Compound	Symmetry	Case	Method	Remark	Total magnetic moment per atom [μ_B/atom]
CsErS2	R-3m, no. 166	-	HSE06	-	0.75
TiCuCoAl	F-43m	on the lattice of TiIrCoAl	WC	-	0.00
double perovskite La2FeCoO6	R-3, no. 148	-	r2SCAN+rVV10	-	0.50
Fe5Al4Si	P4/mmm	+1.5% biaxial strain in the (110) plane	TM	-	0.26
Ti3Mg5	Pmmm, no. 47	on the lattice of Ti3In5	r2SCAN	-	0.47
Fe5Ni	P4/mmm	+3% uniaxial strain along [001]	rev-vdW-DF2	not the ground state	2.12
MnSn2	I4/mcm	-	WC	-	0.83
TiAgCuSn	F-43m, no. 216	on the lattice of TiRhCuSn	HSE06	doubtful	0.00
MoVS2Se2	P3m1, no. 156	at 3 GPa	HSE12s	-	0.17
TiPdNiGa	F-43m, no. 216	on the lattice of TiPdNiAl	HSE06	-	0.13
TiVBr6	P-31m, no. 162	-	r2SCAN+D3(BJ)	-	0.00
TiV2SnS8	P2/m, no. 10	-	mTASK	-	0.17